PtAl (space group P213), Al self-interstitial
functional: DFT-PBEsol
remark: the same calculation in r2SCAN missed its lab check on diffusion in compounds; its lowest form is Al on Pt's site plus Pt interstitial
migration barrier: 0.49 eV
activation energy of diffusion, formation plus migration (stoichiometric crystal at 300 °C): 5.14 eV
migration barrier counted from the lowest metastable state on its path: 0.04 eV

a-InGaZnO (In:Ga:Zn = 3:2:1), In atom (neighbours O at 2.11, 2.12, 2.17, 2.17 and 2.21 Å; nearest metal Ga at 3.06 Å; 2.15 Å from the defect) at an O vacancy (charge +1; the missing O was bonded to 1 In and 2 Ga; nearest metals In at 2.1 Å, Ga at 2.2 Å, Ga at 2.4 Å, Ga at 3.2 Å and In at 3.8 Å)
functional: DFT (r2SCAN)
remark: a learned potential made the glass; this form is never the stable one in HSE06
net s spin on the atom (in its PAW sphere): 0.003 electrons
net p spin on the atom (in its PAW sphere): 0.003 electrons
net d spin on the atom (in its PAW sphere): 0.002 electrons